Computed values

Formula; Symmetry; Theory; Result
La7Rh4Ir; Cm; r2SCAN meta-GGA; "lanthanum 5d density of states at the Fermi energy per eV per lanthanum atom 0.65; lanthanum 4f density of states at the Fermi energy per eV per lanthanum atom 0.059; rhodium 4d density of states at the Fermi energy per eV per rhodium atom 0.14; iridium 5d density of states at the Fermi energy per eV per iridium atom 0.097"
Sc3Ag4Sn4; Immm; r2SCAN meta-GGA; "scandium 3d density of states at the Fermi energy per eV per scandium atom 0.57; silver 4d density of states at the Fermi energy per eV per silver atom 0.041; tin 5s density of states at the Fermi energy per eV per tin atom 0.016; tin 5p density of states at the Fermi energy per eV per tin atom 0.18"
YCo2Ga2B; P4/mmm; r2SCAN meta-GGA; "yttrium 4d density of states at the Fermi energy per eV per yttrium atom 0.56; cobalt 3d density of states at the Fermi energy per eV per cobalt atom 0.49; gallium 4s density of states at the Fermi energy per eV per gallium atom 0.017; gallium 4p density of states at the Fermi energy per eV per gallium atom 0.21; boron 2p density of states at the Fermi energy per eV per boron atom 0.11"
MgZr3Ru2; P4/mmm; r2SCAN meta-GGA; "zirconium 4d density of states at the Fermi energy per eV per zirconium atom 0.31; ruthenium 4d density of states at the Fermi energy per eV per ruthenium atom 0.18"
NiP4; C2/m; r2SCAN meta-GGA; "nickel 3d density of states at the Fermi energy per eV per nickel atom 0.84; phosphorus 3p density of states at the Fermi energy per eV per phosphorus atom 0.30"
BaOs2P2; I4/mmm; r2SCAN meta-GGA; "barium 5d density of states at the Fermi energy per eV per barium atom 0.15; osmium 5d density of states at the Fermi energy per eV per osmium atom 0.50; phosphorus 3p density of states at the Fermi energy per eV per phosphorus atom 0.17"
La2Fe4Co13; R3m; r2SCAN meta-GGA; "lanthanum 5d density of states at the Fermi energy per eV per lanthanum atom 0.50; lanthanum 4f density of states at the Fermi energy per eV per lanthanum atom 0.076; iron 3d density of states at the Fermi energy per eV per iron atom 0.42; cobalt 3d density of states at the Fermi energy per eV per cobalt atom 0.81"
La2Ru7B8; P42/m; r2SCAN meta-GGA; "lanthanum 5d density of states at the Fermi energy per eV per lanthanum atom 0.095; lanthanum 4f density of states at the Fermi energy per eV per lanthanum atom 0.022; ruthenium 4d density of states at the Fermi energy per eV per ruthenium atom 0.16; boron 2p density of states at the Fermi energy per eV per boron atom 0.050"